First-principles data

At the a mean-field microkinetic model on RPBE//rev-vdW-DF2 (worse than guessing on published processes) level, two-step thermal ALD of Rh on Rh(211), with a [RhCl(CO)₂]2 dose followed by an O₃ dose (doses: 10 Pa for 2 s then 100 Pa for 10 s, with 5 s purges) (remark: this model missed its lab check; every site acts as a step edge in the model; the model has no sink for the precursor's carbon, so any that stays limits growth; saturation is unsure, as dense layers rebuild the surface; no growth of Rh, with solid RhO2 favoured; that may be false, as this functional puts deposition too far uphill) shows a net growth per cycle of rhodium at a deposition temperature of 200 °C of 0.00 atoms/nm² and a net growth per cycle of rhodium at a deposition temperature of 300 °C of 0.00 atoms/nm². According to a mean-field microkinetic model on RPBE//rev-vdW-DF2 (worse than guessing on published processes), thermal atomic layer deposition of RhSi from Rh(CH₂CHCH₂)₃, SiH₄ and H₂, in that order, on the silicon-terminated RhSi(011) surface (MnP structure, b < a < c) (doses: 10 Pa for 2 s then 100 Pa for 10 s then 100 Pa for 10 s, with 5 s purges) (remark: this model missed its lab check; depends on steps whose barriers are unknown; growth from the precursor alone may be false; the precursor already loosens a ligand as it lands; the model has no sink for the precursor's carbon, so any that stays limits growth; self-limited growth) has a net growth per cycle of rhodium at a deposition temperature of 200 °C of 0.39 atoms/nm², a net growth per cycle of silicon at a deposition temperature of 200 °C of 0.52 atoms/nm², a net growth per cycle of rhodium at a deposition temperature of 300 °C of 0.40 atoms/nm² and a net growth per cycle of silicon at a deposition temperature of 300 °C of 0.53 atoms/nm².